rVV10+U gives FeCuO3 in R-3 (remark: doubtful) a highest spin moment of any atom of 3.814 μB.
G0W0+BSE gives C7H3ClN2O2 in P-1 (at 4.5 GPa) a binding energy Eb of the lowest-energy direct exciton of 2.372 eV, a lowest bright exciton energy of 4.154 eV and a 589 nm refractive index with excitonic contributions included of 1.897.
DFT (PBEsol) predicts that W6Ru7 in R-3m has a wavenumber of the lowest-lying optical phonon at the Brillouin zone centre (negative if imaginary) of -78.87 cm-1.
SCAN predicts that Li2SnF6 in P312 (remark: doubtful: it includes the strain energy of another functional's geometry) has a formation energy of -2.95 eV atom⁻¹.
DFT-LDA predicts that Nb5CN4 in R-3m (remark: doubtful) has a density of states within about 0.2 eV of the Fermi energy of 0.466 states/eV per atom.
DFT (PBEsol) predicts that Ga2SbAs in Imm2 has a mean atomic volume of 27.0 Å3/atom.
DFT (r2SCAN) predicts that CaHF in P4/nmm has an a-axis length of 3.850 Å, a cell length c of 5.435 Å, a density ρ of 2.477 g/cc and a mean NN distance of 2.355 Å.
DFT (PBEsol) gives YOs2 in Fd-3m a mean atomic volume of 17.6 Å3/atom.
DFT (PBEsol) gives Si3CoPt4 in C2/m an avg. NN distance at the Si site (12 neighbors) of 2.739 Å.
AM05 gives Ru3CoNiAl5 in P4mm (remark: doubtful: it includes the strain energy of another functional's geometry) a formation energy of -0.65 eV atom⁻¹.
rVV10 gives Pb4H8N2S2 in C2/c a mean atomic volume of 16.3 Å3/atom.
DFT (r2SCAN) predicts that MgCdSn2O4 in Cmmm (on the lattice of MgCdZn2O4) has a mean NN distance of 2.078 Å and an avg. NN distance at the Sn site (6 neighbors) of 2.205 Å.
DFT (r2SCAN) gives CoAuCuBi3 in P-3m1 (at 6 GPa) a density of states within about 0.4 eV of the Fermi energy of 0.549 states/eV per atom.
DFT (PBEsol) predicts that Hf2ZrTiO8 in C2/m (+1% biaxial strain in the (001) plane) has a theoretical Eg^dir of 2.471 eV.
DFT (r2SCAN) predicts that TiMnO3 in R3c (-2.4% biaxial strain in the (0001) plane) (remark: doubtful) has a strain energy per atom of 13.95 meV atom⁻¹.
PET-OMat-S (machine-learned potential) predicts that TiTaCo2Al4 in Pmm2 has a mean atomic volume of 14.3 Å3/atom.